DFT results

AlH2(Me-amd) adsorbed on Al/Cu-terminated θ-CuAl2(101), Me-amd: N,N'-dimethylacetamidinate | detailed balance with unit sticking on r2SCAN+rVV10//rev-vdW-DF2 (remark: the same calculation in rev-vdW-DF2 missed its lab check on binding energies) | log10 of the desorption rate constant in s⁻¹ (200 °C) 0.6 | log10 of the desorption rate constant in s⁻¹ (300 °C) 3.9 | log10 of the desorption rate constant in s⁻¹ (400 °C) 6.2
aqueous conversion of [Ti(C6H6O7)(OH)(H2O)2] (distorted octahedral, doublet, ligand bound by 1 alcohol OH and 2 carboxyl O, protonated at carboxyl O and coordinated alcohol O) to [Ti(C6H5O7)(H2O)4] (pentagonal bipyramidal, doublet, ligand bound by 1 alcohol O and 2 carboxyl O, protonated at carboxyl O), balanced by liquid water; ligand, in any protonation state: citrate | ωB97M-V/SMD//B3LYP-D4 with no outer waters (remark: not checked against measurements) | standard Gibbs energy change at 25 °C 17.7 kJ/mol
ordered Mg$_{0.5}$Zn$_{0.5}$O (Pmc2$_{1}$), chromium substitutional on magnesium (Cr$_\text{Mg}$), atomically ordered alloy, each species in equilibrium with its pure elemental phase | r2SCAN with HSE06 band edges (remark: not checked against measurements) | formation energy with Fermi level in mid gap 1.39 eV | most stable charge with Fermi level in mid gap 2 e
protonolysis reaction SiCl(CH$_{3}$)$_{3}$(g) + CH$_{3}$CH$_{2}$OH(g) → Si(CH$_{3}$)$_{3}$(OCH$_{2}$CH$_{3}$)(g) + HCl(g) | r2SCAN-D4//ωB97X-D3(BJ) (remark: the same calculation in ωB97M-V missed its lab check on activation energies) | activation enthalpy at 298 K (from separated reactants, singlet path) 86.1 kJ/mol
BAs:Ge (F-43m, [Ge] = 1.1×10²¹ cm⁻³, 3.12% of the As sublattice), periodically doped with neutral impurities, r2SCAN cell parameters from before doping, excluding SOC | TASK on r2SCAN geometries (remark: not checked against measurements) | shift of the valence band edge on doping (aligned at the host's cores) 0.151 eV | spectral weight kept by the valence band edge 97 % | share of the valence band edge on Ge 4.1 % | shift of the conduction band edge on doping (aligned at the host's cores) 0.078 eV | spectral weight kept by the conduction band edge 99 % | share of the conduction band edge on Ge 1.0 %
ZB GaAs, rhodium interstitial defect (Rh$_\text{i}$), spin state with total moment 2 μB for defect charge +1 and 1 μB for defect charge 0 | HISS (remark: such values missed their lab check) | relaxation energy (charge +1, from the geometry of charge 0) 0.22 eV | Huang Rhys factor (charge +1, from the geometry of charge 0) 16 | effective phonon energy (charge +1, along the +1/0 configuration coordinate) 13 meV | relaxation energy (charge 0, from the geometry of charge +1) 0.15 eV | Huang Rhys factor (charge 0, from the geometry of charge +1) 13 | effective phonon energy (charge 0, along the +1/0 configuration coordinate) 11 meV
amorphous phase of In-Ga-Zn-O with 5:1:6 cation stoichiometry, O atom (bonded to 2 In and 2 Zn; 3.53 Å from the defect) at an O vacancy (charge +2; the missing O was bonded to 1 In and 2 Zn; nearest metals In at 2.2 Å, Zn at 2.7 Å, Zn at 2.8 Å, Zn at 2.8 Å and Zn at 3.0 Å) | r2SCAN meta-GGA (remark: such values missed their lab check; a learned potential made the glass; includes a lasting rearrangement of the glass) | quadrupole coupling C_Q of ¹⁷O 2.91 MHz | field-gradient asymmetry η 0.39
monoclinic HfO$_{2}$ (P2$_{1}$/c), defect pair of a copper interstitial defect and a nitrogen substitutional on oxygen (Cu$_\text{i}$–N$_\text{O}$), -1 charge state, spin-1/2, at the O site with 4 Hf neighbors at an average distance of 2.20 Å, near-C1 symmetry | HSE06 hybrid DFT (remark: this charge is never the stable one) | net spin on all the Cu atoms 0.26 electrons | net spin on all the Hf atoms 0.39 electrons | net spin on all the N atoms 0.01 electrons | net spin on all the O atoms 0.34 electrons
InSb (F-43m) with Zn replacing 1.56% of the In atoms (2.3×10²⁰ cm⁻³), periodically repeated neutral impurity, at the pure host's r2SCAN+rVV10 lattice constants, SOC not included | r2SCAN meta-GGA (remark: not checked against measurements) | Fermi level below the valence band edge (undoped host with as many holes in rigid bands) 0.128 eV | density of states at the Fermi level (undoped host with as many holes in rigid bands) 2.7e+21 per eV per cm³
ZB AlN:Zn,O (4.17% of cations replaced by Zn, 4.17% of anions by O), no applied stress, one SQS realization with cell contents Al$_{46}$Zn$_{2}$N$_{46}$O$_{2}$ | DFT (PBEsol) (remark: the same calculation in HSE06 missed its lab check) | computed band gap (counting any defect levels) 2.9 eV
Si$_{3}$Ge (space group P-4m2) in which O replaces 6.25% of the Ge atoms (7.5×10²⁰ cm⁻³), ordered alloy, periodic array of neutral dopants, at the undoped r2SCAN lattice, site symmetry mm2, no spin-orbit coupling | HSE06 on r2SCAN geometries (remark: not checked against measurements; other states lie between the host-like edges) | computed change in the band gap on doping (between the host-like band edges) 0.391 eV | computed gap between the doped cell's filled and empty bands (at the sampled k-points) 0.615 eV
Nb_i in a-SiCN:H ([H] = 39 at.%), charge q = 0, average of all cells | PBEsol on r2SCAN geometries (remark: not checked against measurements; the glass is a bond-switching model; a saddle is unconfirmed; a lower path may be missing) | barrier to migrate 10 Å from its lowest site 3.98 eV
pristine Ti(0001), Si atom (in C3H7Si; bonded to 3 C, and to 4 Ti of the surface) of reacted SiMe3Cl (split into C3H7Si (on Ti), 2 × H (on Ti) and Cl (on Ti)), adsorbed at an areal density of 0.84/nm² | r2SCAN on r2SCAN+rVV10 geometries (remark: other products may be lower) | Bader charge of Si (ground state) 1.49 e | Bader charge of Si (with the core hole, counting its charge) 0.66 e | adsorbate's gain of Bader electrons with the core hole (which overstates the charge transfer) 0.80
LaF$_{3}$(0001) surface, ligand transfer F* + Al(CH3)2(OCH3) → OCH3* + AlF(CH3)2, which hands OCH3 to a top La atom (originally bonded to 9 F), 1.33 nm² slab cell | ωB97M-V//r2SCAN+rVV10 (remark: not checked against measurements) | adsorption energy before reaction (negative if bound) -2.28 eV
SnO$_{2}$ in the amorphous state, reaction Sn-O + HCl → Sn-Cl + H-O of one molecule with one Sn-O bond, at a typical 2.22 Å bond making Sn–O–Sn angles of 113° and 139°, target Sn bonded to 7 O, leaving O to 3 Sn | r2SCAN on r2SCAN+rVV10 geometries (remark: the same calculation in r2SCAN+rVV10 missed its lab check on reaction energies; a learned potential made the glass; other bonds change too; the search is unsure in glasses with a metal; the molecule falls apart with no barrier; the attacked bond doesn't fully break) | reaction energy (from the free gas and the empty glass, negative if favourable) 2.53 eV
antipolar Pbca phase of Hf$_{0.5}$Zr$_{0.5}$O$_{2}$, epitaxially strained to the (011) plane of the polar phase at -1% biaxial strain, in its own lowest-energy orientation, single Hf$_{16}$Zr$_{16}$O$_{64}$ SQS | HSE06 on r2SCAN+rVV10 geometries (remark: not checked against measurements) | energy relative to the polar Pca21 film -13.9 meV per formula unit
rutile GeO2 (P42/mnm), Ga on Ge's site next to Si on Ge's site, charge +1, spin 1, about Cs symmetry, nucleus: O with 1 Si at 1.85 Å, 1 Ge at 2.07 Å and 1 Ga at 2.10 Å, 3.09 Å from the atom with the most spin | HSE06 hybrid DFT | principal ¹⁷O hyperfine value (smallest in size) 33.9 MHz | principal ¹⁷O hyperfine value (middle in size) 34.0 MHz | principal ¹⁷O hyperfine value (largest in size) -153 MHz | core-polarization part of the isotropic ¹⁷O hyperfine coupling 53.1 MHz
SiCl$_{2}$* dissociation to SiCl* + Cl* over Si-precovered, Si-terminated Mo$_{3}$Si(110) (14.8 adatoms/nm²), slab cell with a surface area of 1.35 nm² | RPBE//rev-vdW-DF2 (remark: the layer has a lower arrangement that the search missed) | energy of the transition state relative to the gas-phase reactant -0.49 eV | energy of the transition state less that on the clean surface, both relative to the gas 0.86 eV
amorphous In-Zn oxide (In:Zn = 5:1), O atom (bonded to 3 In and 1 Zn; 3.21 Å from the defect) at interstitial H (charge +1; as a hydroxyl; nearest metals Zn at 2.5 Å, In at 2.6 Å, In at 2.6 Å, In at 3.0 Å and Zn at 3.2 Å) | r2SCAN meta-GGA (remark: such values missed their lab check; a learned potential made the glass) | quadrupole coupling C_Q of ¹⁷O 2.27 MHz | field-gradient asymmetry η 0.39
Al$_{3}$Ru$_{2}$ (I4/mmm), one Ar atom captured by the Ru monovacancy, argon with 9 Al and 5 Ru in its coordination shell | r2SCAN meta-GGA (remark: rough, from a coarse k-mesh) | relaxation volume 15.5 Å³
amorphous phase of In-Ga-Zn-O with 3:1:1 cation stoichiometry, O atom (bonded to 3 In and 1 Ga; to 2 In and 1 Ga without the defect; 2.31 Å from the defect) at an O vacancy (charge +2; the missing O was bonded to 2 In and 1 Ga; nearest metals Ga at 1.8 Å, In at 2.0 Å, In at 2.5 Å, In at 3.4 Å and Zn at 3.5 Å) | LAK on r2SCAN geometries (remark: such values missed their lab check; a learned potential made the glass; includes a lasting rearrangement of the glass) | quadrupole coupling C_Q of ¹⁷O 1.89 MHz
amorphous In-Ga-Zn oxide (In:Ga:Zn = 1:3:2), O atom (bonded to 2 Ga and 2 Zn; 2.97 Å from the defect) at an O vacancy holding one H (charge +1; as H on metal; the missing O was bonded to 2 Ga and 1 Zn; nearest metals Ga at 1.8 Å, Zn at 2.0 Å, Ga at 2.8 Å, Zn at 3.3 Å and Ga at 3.5 Å) | LAK on r2SCAN geometries (remark: such values missed their lab check; a learned potential made the glass; includes a lasting rearrangement of the glass) | quadrupole coupling C_Q of ¹⁷O -2.17 MHz
pristine Pd(111), Si atom (in C3H9Si; bonded to 3 C, and to Pd of the surface) of reacted SiHMe3 (split into C3H9Si (on Pd) and H (on Pd)), adsorbed at an areal density of 0.95/nm² | RPBE ΔSCF on r2SCAN+rVV10 geometries (remark: its lab check passed, but had no case like this; other products may be lower) | core-level Si 2p3/2 binding energy (from the Fermi level, calibrated to one measured line) 99.20 eV
OH-terminated α-cristobalite SiO$_{2}$(101) with 4.9 single Si-OH groups per nm², band of the O-H stretch of OH bonded to In (one mode per cell) at the reacting site after the step In-O-H* + HfCl4 → In-O-HfCl3* + HCl (earlier: InMe3 binds at O-H and loses Me as CH4, then H2O replaces the grafted group's Me with OH, releasing CH4 (twice)), 1.6 nm² per periodic cell | rev-vdW-DF2 (remark: not checked against measurements; the product may have lower forms) | infrared intensity (per cell, field normal to the surface) 15 km/mol